{"formula": "rutile titanium dioxide", "sg": "P4₂/mnm, tetragonal", "case": "Co_Ti center, μ_tot(q = 0) = 1 μB, μ_tot(q = -1) = 2 μB, q = -1 in a metastable atomic configuration", "xc": "HISS", "remark": "the same atoms are lower as another defect; a lower electronic state was found; depends on the cell's size; from an extrapolated curve; such barriers missed their lab check, and real ones can be far lower", "classical capture barrier from the configuration-coordinate curves (electron capture at charge 0) [eV]": 1.00}
{"formula": "ferroelectric orthorhombic hafnium oxide", "case": "N_O center, 3-fold Hf-coordinated O site, mean distance 2.10 Å, total magnetic moment 0 μB for q = +3 and 1 μB for q = +2", "xc": "DD-r2SCAN", "remark": "it has rearranged away from the named sites; a lower electronic state was found; the carrier changes its orbital on the way; one vibration describes it poorly; from an extrapolated curve; such barriers missed their lab check, and real ones can be far lower", "classical capture barrier from the configuration-coordinate curves (electron capture at charge +3) [eV]": 0.03}
{"formula": "3C-silicon carbide", "case": "Pt_Si center, μ_tot(q = +2) = 0 μB, μ_tot(q = +1) = 1 μB", "xc": "HSE06", "remark": "the same atoms are lower as another defect; the carrier changes its orbital on the way; from an extrapolated curve; such barriers missed their lab check, and real ones can be far lower", "classical capture barrier from the configuration-coordinate curves (electron capture at charge +2) [eV]": 1.18}
{"formula": "zinc-blende gallium arsenide", "sg": "F4̄3m, cubic", "case": "Ga_As center, μ_tot(q = 0) = 0 μB, μ_tot(q = -1) = 1 μB", "xc": "HISS", "remark": "the spin is unsure; from an extrapolated curve; such barriers missed their lab check, and real ones can be far lower", "classical capture barrier from the configuration-coordinate curves (electron capture at charge 0) [eV]": 0.08}
{"formula": "diamond cubic silicon", "case": "Ga_Si–In_Si, μ_tot(q = -1) = 1 μB, μ_tot(q = -2) = 0 μB", "xc": "HSE06", "remark": "the pair isn't bound at some charges; such barriers missed their lab check, and real ones can be far lower", "classical capture barrier from the configuration-coordinate curves (electron capture at charge -1) [eV]": 0.03, "Marcus capture barrier (electron capture at charge -1) [eV]": 0.03, "Marcus capture barrier (hole capture at charge -2) [eV]": 1.17}
{"formula": "beta-gallium oxide", "case": "P_O center, O site, CN = 3 (Ga), d_avg = 1.91 Å, M = 1 μB (q = +2), 0 μB (q = +1), metastable at q = +1", "xc": "HSE06", "remark": "one charge is never the lowest (negative U); the host also self-traps holes; such barriers missed their lab check, and real ones can be far lower", "classical capture barrier from the configuration-coordinate curves (hole capture at charge +1) [eV]": 0.26, "Marcus capture barrier (hole capture at charge +1) [eV]": 0.20}
{"formula": "wurtzite gallium nitride", "sg": "P6₃mc, hexagonal", "case": "Be_Ga–Ca_Ga, μ_tot(q = 0) = 0 μB, μ_tot(q = -1) = 1 μB", "xc": "HISS", "remark": "the carrier changes its orbital on the way; one vibration describes it poorly; from an extrapolated curve; such barriers missed their lab check, and real ones can be far lower", "classical capture barrier from the configuration-coordinate curves (electron capture at charge 0) [eV]": 0.15, "Marcus capture barrier (electron capture at charge 0) [eV]": 0.00, "Marcus capture barrier (hole capture at charge -1) [eV]": 0.34}
{"formula": "corundum (alumina)", "case": "Au_Al center, μ_tot(q = 0) = 2 μB, μ_tot(q = -1) = 1 μB", "xc": "r2SCAN", "remark": "from an extrapolated curve; such barriers missed their lab check, and real ones can be far lower", "classical capture barrier from the configuration-coordinate curves (electron capture at charge 0) [eV]": 1.61}